DFT results

CmHf16V(CN2)9N18 (P3) was studied in r2SCAN, where its volume equals 12.4 A^3/atom.
The (0001) surface of Ni12Cu2Al13Ge2 (P-3m1) (slab: large) was studied in RPBE, where its RPBE adsorption energy of Cl equals 0.12 eV.